[ωB97X-D3(BJ)] gaseous MgF2⁺, doublet, cation of: magnesium difluoride: harmonic wave number ν̃ of vibration 1 of 3 in order of increasing energy = 330 cm^-1, harmonic wave number ν̃ of vibration 2 of 3 in order of increasing energy = 473 cm^-1, harmonic wave number ν̃ of vibration 3 of 3 in order of increasing energy = 680 cm^-1
[HSE06] Si2ON2 (space group Cmc21), Rh on Si's site (remark: less sure for a partly filled d or f shell; the host's gap may be too narrow): E(1+/0) - E_VBM = 1.35 eV, E_CBM - E(1+/0) = 5.24 eV, E(0/1-) - E_VBM = 2.76 eV, E_CBM - E(0/1-) = 3.83 eV, E(1-/2-) - E_VBM = 4.15 eV, E_CBM - E(1-/2-) = 2.44 eV
[CCSD(T)//PBE0-D3(BJ)] gas-phase reaction SiH3OCH(CH2N(CH3)2)(CH3) → SiHOCH(CH2N(CH3)2)(CH3) + H2 (remark: not checked against measurements): 298 K enthalpy of reaction = 115.1 kJ mol⁻¹
[optB88-vdW//rev-vdW-DF2] atomic Cl adsorbed on Si-terminated NbSi2(10-12) (remark: the same calculation in rev-vdW-DF2 missed its lab check): ΔE_ads (negative for stable adsorption) = -3.67 eV, energy of formation from HCl(g) and H2(g) = -1.47 eV